{"compound": "Ti6MoCo5", "space_group": "C2/m", "system": "Ir substituting for Co (site 2 of 3), 1 in 15", "method": "r²SCAN", "remark": "doubtful: the cells may be in different spin or electronic states, so their differences needn't come from the stated change", "electronic density of states near the Fermi level (within about 0.4 eV) [states/eV per atom]": 0.568, "total spin magnetic moment of the cell [μB]": 8.827}
{"compound": "TiSnTaSe6", "space_group": "P3m1", "method": "HSE06+D3(BJ)", "electronic density of states near the Fermi level (within about 0.4 eV) [states/eV per atom]": 0.210}
{"compound": "Al4GaRhSc", "space_group": "P4/mmm", "system": "Zn at the Al position (Zn_Al), sublattice concentration 1/16", "method": "HSE06", "electronic density of states near the Fermi level (within about 0.4 eV) [states/eV per atom]": 0.223}
{"compound": "Pd12Sc3Mg", "space_group": "P4/mmm", "system": "neutral vacant Pd site (Va_Pd) (site 4 of 5), 32-atom host supercell", "method": "GGA-PBEsol", "electronic density of states near the Fermi level (within about 0.4 eV) [states/eV per atom]": 0.732}
{"compound": "Pd14MnW", "space_group": "P4/mmm", "method": "r2SCAN+rVV10", "electronic density of states near the Fermi level (within about 0.4 eV) [states/eV per atom]": 0.956, "spin polarisation in the vicinity of the Fermi level [%]": -2.66, "largest local spin magnetic moment μ_spin [μB]": 4.214}
{"compound": "CaC6", "space_group": "R-3m", "system": "Zr substituting for Ca, 1 in 8", "method": "r²SCAN", "electronic density of states near the Fermi level (within about 0.4 eV) [states/eV per atom]": 0.176}
{"compound": "GaAu2PdSc4", "space_group": "R-3m", "system": "Zn at the Ga position (Zn_Ga), sublattice concentration 1/4", "method": "LDA", "electronic density of states near the Fermi level (within about 0.4 eV) [states/eV per atom]": 0.786}
{"compound": "B11 AuTi", "system": "Ag at the Au position (Ag_Au), Ag doping level: 25%", "method": "r2SCAN+SOC", "electronic density of states near the Fermi level (within about 0.4 eV) [states/eV per atom]": 0.544}
{"compound": "AlAgAu2", "space_group": "P4/mmm", "system": "neutral vacant Ag site (Va_Ag), 32-atom host supercell", "method": "SCAN+rVV10", "electronic density of states near the Fermi level (within about 0.4 eV) [states/eV per atom]": 0.275}
{"compound": "Rh2RuScB", "space_group": "P4/mmm", "system": "neutral H in an interstitial position (H_i), 30-atom host supercell", "method": "r²SCAN", "electronic density of states near the Fermi level (within about 0.4 eV) [states/eV per atom]": 0.505}
{"compound": "HfZr2TaS8", "space_group": "C2/m", "system": "Bi substituting for S (site 3 of 4), 1 in 16", "method": "r2SCAN+D3(BJ)", "electronic density of states near the Fermi level (within about 0.4 eV) [states/eV per atom]": 0.356}
{"compound": "Zr6C3N2", "space_group": "C2/m", "method": "LDA", "electronic density of states near the Fermi level (within about 0.4 eV) [states/eV per atom]": 0.317}
{"compound": "B2 nickel monoaluminide", "space_group": "Pm-3m", "system": "Re at the Ni position (Re_Ni), sublattice concentration 1/16", "method": "r2SCAN-L", "electronic density of states near the Fermi level (within about 0.4 eV) [states/eV per atom]": 0.474}
{"compound": "Pt5MnP", "space_group": "P4/mmm", "system": "neutral N in an interstitial position (N_i), 28-atom host supercell", "method": "vdW-DF2", "electronic density of states near the Fermi level (within about 0.4 eV) [states/eV per atom]": 0.439, "spin polarisation in the vicinity of the Fermi level [%]": 13.37, "total spin magnetic moment of the cell [μB]": 17.26, "largest local spin magnetic moment μ_spin [μB]": 3.826}
{"compound": "Nb4Ir5", "space_group": "I4/mmm", "method": "HSE06", "remark": "doubtful: the cell's symmetry or starting geometry may have kept it from a lower structure", "electronic density of states near the Fermi level (within about 0.4 eV) [states/eV per atom]": 0.536}
{"compound": "fcc copper", "method": "LDA", "electronic density of states near the Fermi level (within about 0.4 eV) [states/eV per atom]": 0.295}